Calculated properties

monoclinic LaAu$_6$ (C2/c, #15), neutral La-on-Au antisite (LaAu) (site 2 of 3), 28-atom host supercell by HSE → density of electronic states g(E) within roughly 0.4 eV on either side of the Fermi level 0.322 states/eV per atom
rhombohedral Ti$_5$Al$_2$N$_3$ (R-3m, #166), Zr atom occupying a Ti lattice site (ZrTi) (site 2 of 3), substituted fraction x = 1/20 by GGA-PBEsol → density of electronic states g(E) within roughly 0.4 eV on either side of the Fermi level 0.448 states/eV per atom
β-Mn-type Mo$_3$Al$_2$C by optB86b-vdW → density of electronic states g(E) within roughly 0.4 eV on either side of the Fermi level 0.676 states/eV per atom
monoclinic NbMoS$_3$Se (Cm, #8), Bi atom occupying a Se lattice site (BiSe) (next to 3 Mo), substituted fraction x = 1/6 by r2SCAN+rVV10 → density of electronic states g(E) within roughly 0.4 eV on either side of the Fermi level 0.370 states/eV per atom, spin polarization near the Fermi level -1.35 %, highest spin magnetic moment among all atomic sites 0.268 Bohr magnetons